Sr₃SSe₂ (#164) by WC → hole mass (harmonic mean over directions) 0.480 m_e
Li3PTe2Se2 (Pc) by r2SCAN → longitudinal speed of sound in a polycrystal 3.119 km/s, transverse speed of sound in a polycrystal 1.553 km/s, elastic Debye temperature 174.0 K
La₄GaSb (#15), La_Sb (q = 0), 24-atom supercell by optB88-vdW → density of states within about 0.4 eV of the Fermi level 1.218 states/eV per atom
Fe₃Al₂Si₃ (#2), Ta_Al (13-fold site), sublattice concentration 1/8 by r2SCAN+rVV10 (remark: doubtful: it includes the strain energy of another functional's geometry) → substitution energy 1.43 eV
Cu2HfSe3 (P21/m), sheet, 1 layer by r2SCAN+D3(BJ)-ATM → electron affinity 4.33 eV
thallium(I) nitrite(101̄0) slab (#152), film 15.9 angstroms in thickness by r2SCAN → surface energy 0.14 J/m²
PdAu₄Al (#38) by vdW-DF-cx (remark: doubtful: it includes the strain energy of another functional's geometry) → formation energy -0.27 eV per atom
MgZn2N2 (P-3m1), (10-11) surface, 5.1 Å film by r2SCAN → surface energy 1.10 J/m²